DFT results

gas-phase reaction IrF3 + H2 → IrHF2 + HF / ωB97M(2)//PBE0-D3(BJ) (remark: not checked against measurements) / reaction enthalpy at 298 K: -105.5 kJ/mol
HfO$_2$:Ba (Pca2₁, 3.12% cation-site substitution, 1.56% of O sites vacant for charge balance), clamped to the polar phase's (001) plane at -3% biaxial strain, in its own lowest orientation, one quasi-random Hf31BaO63 cell / PBEsol (remark: not checked against measurements) / calculated band gap (counting any defect levels): 4.01 eV
tetragonal NiLaBN in P4/nmm, r2SCAN structure / r²SCAN + spin-orbit coupling + Boltzmann transport with a constant mean free path (remark: the same calculation in r2SCAN missed its lab check) / apparent carrier density from the size of the mean Hall coefficient at 295 K: 2.99 ×10²² cm⁻³ / Hall mobility at 295 K per nm of mean free path: 1.71 cm²/(V s)
Mn_S in free-standing monolayer 2H-WS$_2$ / r²SCAN+rVV10 (remark: a lower bound, as the guest's own compounds aren't counted; not checked against measurements) / formation energy when neutral (W-rich, with Mn from α-Mn): 1.94 eV / formation energy when neutral (S-rich, with Mn from α-Mn): 3.22 eV
a free-standing (001) film of 4 cation layers cut from tetragonal (P42/nmc) Hf0.5Zr0.5O2, indexed on a 3.6 × 3.6 × 5.2 Å cell, Hf and Zr in alternate planes, with 2 H2O taken up on each face per 26 Å² cell / PBEsol on r²SCAN+rVV10 geometries (remark: not checked against measurements) / energy of the crystal that it was cut from relative to the bulk monoclinic (P21/c) phase: 106.7 meV per cation
H-covered GaN(0001), strained by +3.0% in its plane, reaction H* + H* → H2(g) (recombinative desorption) at two neighbouring top atoms (Ga-H and Ga-H), H on three top atoms in four, 1.11 nm² cell / transition-state theory on RPBE//r²SCAN+rVV10 (remark: r2SCAN+rVV10 missed its lab check on barriers) / log10 of the rate constant of crossing the barrier in s⁻¹ (700 °C): 3.2 / log10 of the rate constant of crossing the barrier in s⁻¹ (900 °C): 5.2 / log10 of the rate constant of crossing the barrier in s⁻¹ (1100 °C): 6.6
an N dangling bond (backed by two Si) with added H near the interface of Si2N2O on Si(001), 0.4 Å into the amorphous Si2N2O from interface 1 / HSE06 (remark: one site in one model; shallow levels aren't counted; a lower structure may be missing) / stable charge across the gap of Si: 0.00 e
N$_2$H$_3$ + H channel of gas-phase N$_2$H$_4$ dissociation, parent molecule: hydrazine / B2GP-PLYP-D3(BJ)//ωB97X-D3(BJ) (remark: not checked against measurements) / bond dissociation energy at 0 K: 3.36 eV
surface reaction HCO_ads → CH_ads + O_ads on tetragonal MoSi$_2$(110) terminated by both Mo and Si atoms / harmonic transition-state theory on RPBE//rev-vdW-DF2 / log10 of the forward rate constant in s⁻¹ (200 °C): 8.7 / log10 of the forward rate constant in s⁻¹ (300 °C): 9.5 / log10 of the forward rate constant in s⁻¹ (400 °C): 10.1 / log10 of the backward rate constant in s⁻¹ (300 °C, per site at unit coverages): -2.8
zircon (ZrSiO$_4$), vacancy-vacancy pair (V$_\text{O}$–V$_\text{O}$), in its lowest form at each charge / r2SCAN (remark: the supercell may bias an open shell's anisotropy; not checked against measurements) / lowest principal value of the elastic dipole (positive if it expands the crystal) (charge +1, Fermi level at the valence band top): -9.3 eV / middle principal value of the elastic dipole (positive if it expands the crystal) (charge +1, Fermi level at the valence band top): -4.6 eV / highest principal value of the elastic dipole (positive if it expands the crystal) (charge +1, Fermi level at the valence band top): 0.2 eV
c-In$_2$O$_3$, Co substituting for In (Co$_\text{In}$), charge 0, spin 2, on the In site with 6 O at a mean 2.18 Å, about S6 symmetry, nucleus: O with 1 Co at 2.06 Å and 3 In at 2.16 to 2.23 Å, 2.06 Å from the atom with the most spin, mean of 6 alike / r²SCAN on HSE06 geometries / net spin on the atom (in its Voronoi cell): 0.126 electrons
an extra Cu atom in densified amorphous SiO2, charge +2, Fermi level at mid-gap, mean over cells' lowest sites / r²SCAN+rVV10 on r²SCAN geometries (remark: not checked against measurements; the glass is a bond-switching model) / solution energy (against bulk Cu): 4.43 eV / solution energy (against a free Cu atom): 0.29 eV